{"formula": "bare, unpassivated (100) TiN", "case": "surface Ti atom (bonded to 5 N, and to Cl of the adsorbate; level with the adsorbate-free surface's top heavy atom) beside the adsorbed product of the step SiMe3Cl → SiMe3* + Cl*, surface coverage 0.86 nm⁻²", "xc": "RPBE ΔSCF on r2SCAN+rVV10 geometries", "remark": "its lab check passed, but had no case like this; the product may have lower forms", "XPS chemical shift of Ti 2p3/2 from the substrate component [eV]": 0.36}
{"formula": "bare C54-TiSi2(001)", "case": "surface Ti atom (bonded to 8 Si, and to O of the adsorbate; 0.1 Å above the adsorbate-free surface's top heavy atom; one of 2 alike) beside intact adsorbed MoO2Cl2, coverage 0.64 per nm²", "xc": "PBEsol ΔSCF on r2SCAN+rVV10 geometries", "remark": "its lab check passed, but had no case like this; the thin slab distorts; the surface is metastable, as it has a lower form; partly dissociated, with a bond stretched by over 18%; at best metastable, as a reacted form is lower", "XPS chemical shift of Ti 2p3/2 from the substrate component [eV]": 0.75}